Calculated properties

crystal & symmetry & functional & result \\
\hline
Sr2NdCu2GaO7 & No. 46 & r2SCAN+U & average Sr Bader charge 1.61 e; average Nd Bader charge 2.19 e; average Cu Bader charge 1.10 e; average Ga Bader charge 1.85 e; average O Bader charge -1.35 e \\
Ca8Ir2Cu & Cm & r2SCAN & average Ca Bader charge 1.13 e; average Ir Bader charge -3.45 e; average Cu Bader charge -2.12 e \\
Ag$_{6}$Au$_{2}$Sb & Immm, #71 & r2SCAN & average Ag Bader charge 0.10 e; average Au Bader charge -0.31 e; average Sb Bader charge 0.00 e \\
GdCuZn$_{2}$ & Cmcm, #63 & r2SCAN & average Gd Bader charge 1.42 e; average Cu Bader charge -0.71 e; average Zn Bader charge -0.36 e \\
Y$_{5}$In$_{3}$ & P6$_{3}$/mcm, #193 & r2SCAN & average Y Bader charge 1.35 e; average In Bader charge -2.24 e \\
Cd$_{2}$Nb$_{2}$O$_{7}$ & Fd$\bar{3}$m, #227 & r2SCAN & average Cd Bader charge 1.37 e; average Nb Bader charge 2.93 e; average O Bader charge -1.23 e \\
Cu$_{2}$AuSn$_{4}$ & R$\bar{3}$m, #166 & r2SCAN & average Cu Bader charge -0.21 e; average Au Bader charge -0.85 e; average Sn Bader charge 0.32 e \\
RhVO$_{4}$ & I4$_{1}$md, #109 & r2SCAN & average Rh Bader charge 1.57 e; average V Bader charge 2.31 e; average O Bader charge -0.97 e \\